crystal & space group & case & experiment & theory & calculated electronic band gap [eV] \\
\hline
orthorhombic Bi2GeO5 & Cmc21 & uniaxial strain ∥ [010]: -3.6%, transverse dimensions constant & Bi2GeO5 (orthorhombic, Cmc21): optical gap 3.35 eV (powder, nanostructure, from absorption edge near 370 nm, nanosheet microflowers, UV-vis diffuse reflectance) & BLYP & 2.6 \\
monoclinic TeO2 & C2/c & [100]–[010] shear strain: +1.5% & unstrained TeO2 (P41212): optical gap 3.5 eV & HSE06+D3 & 3.8 \\